crystalline Pb on an a-Al₂O₃ substrate; r2SCAN (remark: a learned potential made the glass; this method failed its lab check); effective work function: 4.112 eV